First-principles data

formula; system; method; remark; net spin within the atom's Voronoi cell [electrons]; l = 0 projected spin population in the atom's PAW sphere [electrons]; l = 1 component of the spin population in the atom's PAW sphere [electrons]; d-projected spin magnetization within the atom's PAW sphere [electrons]; atomic f spin population ρ_f (PAW sphere) [electrons]
diamond cubic Si; Sn–N complex (Sn_Si–N_i), charge 0, spin 1/2, about Cs symmetry, nucleus: Sn with 4 Si at 2.55 to 2.64 Å, part of the defect, 3.22 Å from the atom with the most spin; HSE; sensitive to the k-mesh; 0.035; 0.012; -0.006; 0.016; 0.001